DFT results

[r2SCAN] NaGaSi2O6 (P-4): formation energy = -2.61 eV atom⁻¹
[PBE] CaMg₂Al₂N₄ (P4/m): formation energy = -1.05 eV atom⁻¹